First-principles data

According to r²SCAN+rVV10, tetrahydrofuran adsorbed on α-cristobalite SiO2(101) with 4.9 single silanols per nm² (molecular adsorption, coverage 0.61 nm⁻²) has a surface deformation energy of 0.16 eV, a molecular deformation energy on adsorption of 0.01 eV, an interaction energy (E$_{int}$) of the distorted fragments, adsorbate and surface of -0.99 eV and a nonlocal vdW term of the adsorption energy of -0.26 eV.